r2SCAN+rVV10 gives a surface In atom (bonded to 2 P, and to 2 O of the adsorbate; 0.2 Å below the adsorbate-free surface's top heavy atom) beside reacted O3 (split into 3 × O (on In and P)) on bare, unpassivated (110) InP (coverage 0.68 per nm²) (remark: other products may be lower) a shortest In–P bond length of 2.49 Å, a distance from In to its farthest bonded P neighbor of 2.50 Å, a shortest In–O bond length to the adsorbate of 2.17 Å and a longest In–O bond length to the adsorbate of 2.37 Å.